Computed values

With transition-state theory on HSE06-D3(BJ)//r2SCAN+rVV10, we obtain for the reaction O-[C3H9Si]* + Ru(EtCp)2 → O-Ru(EtCp)* + [C3H9Si]EtCp (Ru(EtCp)2 = bis(ethylcyclopentadienyl)ruthenium) at a full inhibitor layer of (dimethylamino)trimethylsilane (bound by SiMe3(NMe2) + H* → SiC3H9* + C2H7N; 3.1 per nm²) on surface-hydroxylated (-111)-oriented monoclinic HfO<sub>2</sub> carrying 2.3 terminally bound and 2.3 bridged OH per nm² (surface cell area 1.31 nm², p = 10 Pa) (remark: not checked against measurements; crowded by its periodic images; from a constrained structure, not a true saddle; the final products' energy is unknown; with estimated vibrations) a lg(r<sub>net</sub> / s⁻¹) per site, competing pathways excluded, T = 150 °C of -66.8, a lg(r<sub>net</sub> / s⁻¹) per site, competing pathways excluded, T = 250 °C of -54.3 and a lg(r<sub>net</sub> / s⁻¹) per site, competing pathways excluded, T = 350 °C of -45.7.